| crystal | symmetry | method | enthalpy of formation [eV per atom] |
|---|---|---|---|
| BrCaCl | Cmmm, no. 65 | DFT-PBE | -2.25 |